Computed values

| crystal | symmetry | theory | ΔEf [eV/atom] |
|---|---|---|---|
| PbCuTe2O7 | Pbcm | r2SCAN+U | -1.19 |
| BaZn3Sb3 | R-3 | r2SCAN+rVV10 | -0.39 |
| RbPbCoCl5 (rubidium lead cobalt chloride) | C2/c | r2SCAN+U+rVV10 | -1.43 |
| C12H10Br2N2 | P21/c | r2SCAN+rVV10 | -0.01 |